Calculated properties

| compound | space group | case | method | remark | substitutional energy [eV] |
|---|---|---|---|---|---|
| Y6Si2SbTe3 | P-1 | In replacing Si, 1/6 substitution | DFT-PBEsol | - | 1.3 |
| CaPd2Au4 | I4/mmm | Zn replacing Pd, 1/8 substitution | vdW-DF2 | doubtful: it includes the strain energy of another functional's geometry | -0.6 |